Compound & Space group & Case & Theory & Remark & Specific surface energy [J/m²] \\
\hline
MgZnSe2 & P63mc & (10-10) surface, 7.2 Å film & PBE+D3(BJ) & doubtful: it includes the strain energy of another functional's geometry & 0.61 \\
FeCoB (010) & Ima2, no. 46 & 5.0 Å thick film & GGA-PBE & - & 3.09 \\
Mg2ZnO3 (001) & Immm, no. 71 & 4.5 Å thick film & GGA-PBE & - & 2.16 \\
α2-Ti3Al (0001) & - & 9.2 Å thick film & GGA-PBEsol & - & 2.16 \\
GeMg2Se3 (11-20) & P-3m1, no. 164 & 3.9 Å thick film & PET-OMAD-S (machine-learned potential) & - & 0.35 \\
cubic Na3SbS4 (001) & - & 17.8 Å thick film & GGA-PBEsol & - & 0.26 \\
HfO2 (100) & P42/nmc, no. 137 & 5.3 Å thick film & LAK & doubtful: it includes the strain energy of another functional's geometry & 2.03 \\
C54 TiSi2 (001) & Fddd, no. 70 & 12.7 Å thick film & r2SCAN meta-GGA & - & 2.02 \\